Simulation summary

With hybrid DFT (HSE06), we obtain for the (100) surface of Li2MgTiO4 (I-4m2) (6.0 Å film) a mean distance to the nearest neighbour of 1.948 Å, a distance between the film's outermost nuclei of 4.599 Å and a shortest distance between two atoms of 1.818 Å.
Calculations on SnGe$_3$Se$_8$ (C2, monoclinic) with DFT (r2SCAN) yield a lattice constant a of 8.521 Å, a lattice constant b of 9.702 Å and a lattice constant c of 8.521 Å.
Calculations on AlB$_2$As$_3$ (I$\bar{4}$m2, tetragonal) with DFT (r2SCAN) yield a lattice constant a of 3.559 Å, a lattice constant c of 15.67 Å, a density of 4.575 g/cm³, a mean distance to the nearest neighbour of 2.169 Å and a shortest distance between two atoms of 2.125 Å.
Calculations on AgIn2 (Fm-3m) with DFT (r2SCAN) (remark: doubtful) yield a density of states within about 0.4 eV of the Fermi level of 0.335 states/eV per atom.
With HISS, we obtain for a neutral Fe vacancy in Co$_5$Fe$_2$Si (Pbam, orthorhombic) (supercell of 32 atoms) a density of states within about 0.4 eV of the Fermi level of 0.229 states/eV per atom, a spin polarisation near the Fermi level of -0.64 %, a net spin moment of the cell of 56.19 μB and a largest spin moment on one atom of 3.372 μB.
Calculations on Co2PdNi2 (I4/mmm) with DFT (PBEsol) (remark: without LO-TO splitting) yield a highest zone-center phonon of 280 cm-1.
Calculations on Hf$_2$S$_3$Se (Pm, monoclinic) with evGW0@r2SCAN yield a calculated smallest direct gap of 2.005 eV.
With TASK, we obtain for a (100)-oriented IrRuBaGe$_2$ surface (I$\bar{4}$m2, tetragonal) (thickness t = 12.8 Å) a density of states within about 0.2 eV of the Fermi level of 0.381 states/eV per atom.
Calculations on a (110)-oriented NiTaHf$_2$ surface (P4/mmm, tetragonal) (thickness t = 13.2 Å) with rev-vdW-DF2 yield a density of states within about 0.2 eV of the Fermi level of 0.958 states/eV per atom.
Calculations on Hf replacing Zr in ZrSnK$_2$Se$_4$ (P2/m, monoclinic) (1/4 substitution) with hybrid DFT (HSE06) yield a substitution energy of 0.17 eV.
Calculations on a neutral Pt vacancy (site 1 of 3) in Ga$_4$Pt$_5$Ba$_2$ (Fmmm, orthorhombic) (33-atom simulation cell, with respect to the elemental phases) with r2SCAN+SOC (remark: doubtful: it includes the strain energy of another functional's geometry) yield a formation energy of 1.96 eV.
With PBEsol0, we obtain for AlGa3Ge4O14 (P1) a calculated band gap of 5.55 eV.
Calculations on Ta replacing Ag in chalcopyrite AlAgS$_2$ (1/10 substitution) with r2SCAN+D3(BJ) (remark: doubtful: it includes the strain energy of another functional's geometry) yield a substitution energy of 3.38 eV.
With PET-OMat-S (machine-learned potential), we obtain for a neutral Hg-on-Te antisite (next to 1 Hg and 3 Mg) in HgMgTe2 (R3m) (28-atom cell, from the pure elements) a formation energy of 1.93 eV.
With DFT (LDA), we obtain for a (100)-oriented Cu$_2$NiRh surface (I$\bar{4}$m2, tetragonal) (thickness t = 5.5 Å) a calculated band gap of 0.00 eV.
Calculations on vanadium replacing Cd (site 3 of 3) in Cd$_7$MgTe$_8$ (I$\bar{4}$2m, tetragonal) (1/14 substitution) with DFT (r2SCAN) yield a substitution energy of 0.88 eV.
Calculations on a (110)-oriented Ga$_2$ZnIr$_3$ surface (P4/mmm, tetragonal) (thickness t = 8.5 Å) with r2SCAN+SOC (remark: doubtful: it includes the strain energy of another functional's geometry) yield a surface energy of 1.82 J/m2.
With DFT (PBEsol), we obtain for a neutral Cr vacancy in CrB2 (P63/mmc) (48-atom cell, Cr-rich) a formation energy of 3.67 eV.
Calculations on a (11$\bar{2}$0)-oriented AlIn$_3$Sb$_4$ surface (P3m1, trigonal) (thickness t = 4.5 Å) with hybrid DFT (HSE06) yield an electron affinity of 3.48 eV.
Calculations on a (110)-oriented CrW$_3$V$_4$ surface (P4/mmm, tetragonal) (thickness t = 6.4 Å) with HISS yield a density of states within about 0.2 eV of the Fermi level of 0.712 states/eV per atom.
Calculations on Hg replacing Zn in Zn$_3$Si$_3$WO$_{12}$ (R3, rhombohedral) (1/6 substitution) with hybrid DFT (HSE06) yield a calculated widest gap near the Fermi level of 4.694 eV and a calculated gap between filled and empty levels of 4.694 eV.
Calculations on BaSe$_2$S (P$\bar{4}$2$_1$m, tetragonal) with hybrid DFT (HSE06) yield a calculated smallest direct gap of 2.070 eV.
Calculations on a (11$\bar{2}$0) slab of AlCoRh$_2$ (with a thickness of about 8 Å) with WC yield a work function of 4.30 eV.
With optPBE-vdW, we obtain for the (010) surface of Ti4Mo3 (Cm) (4.7 Å film) a calculated band gap of 0.00 eV.